{"formula": "anatase TiO2 supercell of 16 formula units with 1 Ca and 2 Ta substituting for Ti", "case": "most stable configuration found, fully relaxed cell", "xc": "HSE06 on r2SCAN+rVV10 geometries", "remark": "the same calculation in r2SCAN+rVV10 missed its lab check; the rutile cell can't hold a distortion that may lower it; these methods wrongly put other TiO2 phases below rutile", "relative energy (rutile = 0) [meV per formula unit]": -73.7}
{"formula": "CH3CH2CH_ad → CH3CH2C_ad + H_ad on the (010) facet of ScSi terminated by both Sc and Si (axis lengths c < a < b)", "xc": "harmonic transition-state theory on rev-vdW-DF2", "remark": "this method missed its lab check on barriers; the program warned about an electronic state", "log10 of the forward rate constant in s⁻¹ at 200 °C": 5.3, "log10 of the forward rate constant in s⁻¹ at 300 °C": 6.8, "log10 of the forward rate constant in s⁻¹ at 400 °C": 7.8, "log10 of the reverse rate coefficient in s⁻¹ per surface site at 300 °C, for unit coverages of the reacting species": 4.4}